First-principles data

clean (110) surface of tungsten, reaction [C5H7O2]* + WCl5 → Cl* + [C5H7O2]WCl4* at a full inhibitor layer of acetylacetone (enol) (bound by Hacac → C5H7O2* + ½ H2; 2.7 per nm²), at a gas pressure of 10 Pa, in a 1.48 nm² simulation cell by transition-state theory on rev-vdW-DF2//r2SCAN+rVV10 (remark: not checked against measurements; from a constrained structure, not a true saddle; the adsorbed precursor is ionized, so this holds only at about one per cell; the top may be a constrained point on the way into the layer; with estimated vibrations) -> Arrhenius activation energy of the reaction from the adsorbed state (400 °C) 1.05 eV, log10 of the rate constant of the reaction from the adsorbed state in s⁻¹ (400 °C) 4.8, log10 of the forward rate per site in s⁻¹, ignoring the reverse reaction (400 °C) -4.8
SiHMe3 adsorbed on bare Si0.5Ge0.5(100), with buckled dimers (p(2×2)), adsorbed as the whole molecule, 0.82 per square nanometre by r2SCAN+rVV10 (remark: one random arrangement of the alloy) -> net Bader charge on the adsorbate -0.01 e, vacuum level shift on adsorption -0.93 eV
the gas-phase dissociation BClI2⁺ (rearranged) → BClI⁺ + I by ωB97M-V//ωB97X-D3(BJ) (remark: not checked against measurements) -> dissociation energy at 0 K 0.92 eV
gaseous SnEt2, name: diethyltin by ωB97M-V without VV10//ωB97X-D3(BJ) -> dipole moment 0.50 D